dimerized Si(100) (2×1) with one Si-Cl bond on every dimer atom vs. a-SiO₂ with [OH] = 4.1 nm⁻², initial uptake of B2H6 with no inhibitor, precursor at 10 Pa | transition-state theory on ωB97M-V//r2SCAN+rVV10 (no better than guessing on published processes) (remark: r2SCAN+rVV10 missed its lab check on sticking probabilities; first steps on ideal surfaces, not a film's selectivity; one patch of a glass that a learned potential made; the limits are for a further step that takes 1 s or no time; the slab has a lower form; this approach missed its lab check on selectivity) | lower limit of log10 of the uptake rate on Cl-terminated Si over that on SiO2 (400 °C) -13.8 | lower limit of log10 of the uptake rate on Cl-terminated Si over that on SiO2 (500 °C) -13.5 | lower limit of log10 of the uptake rate on Cl-terminated Si over that on SiO2 (600 °C) -13.4 | upper limit of log10 of the uptake rate on Cl-terminated Si over that on SiO2 (400 °C) -8.8 | upper limit of log10 of the uptake rate on Cl-terminated Si over that on SiO2 (500 °C) -7.6 | upper limit of log10 of the uptake rate on Cl-terminated Si over that on SiO2 (600 °C) -6.7